Task: estimate the harmonic transition-state theory on RPBE//rev-vdW-DF2 result for the reaction O2* → 2 O* on Ru(0001) precovered with 1.3 chd per nm² (1.59 nm² cell, chd: 1,3-cyclohexadiene) (remark: an adsorbed state may be short-lived; the search may have missed a lower arrangement of the layer; the saddle is mainly another motion than the bond's breaking).
Answer: 200 °C forward rate constant, log10(k/s⁻¹) 12.6, 300 °C forward rate constant, log10(k/s⁻¹) 12.6 and 400 °C forward rate constant, log10(k/s⁻¹) 12.6

Task: estimate the harmonic transition-state theory on RPBE//rev-vdW-DF2 result for the reaction of adsorbed Al(CH3)3Cl with adsorbed MoO2Cl to form adsorbed Al(CH3)2Cl and MoO2(CH3)Cl on Mo(110) (remark: a pose with a barely broken bond is lower; a lower minimum lies just before the saddle; only an estimate, as no saddle converged; further bonds break past the saddle).
Answer: 200 °C forward rate constant per site at unit coverages, log10(k/s⁻¹) -0.3, 300 °C forward rate constant per site at unit coverages, log10(k/s⁻¹) 1.6 and 400 °C forward rate constant per site at unit coverages, log10(k/s⁻¹) 2.9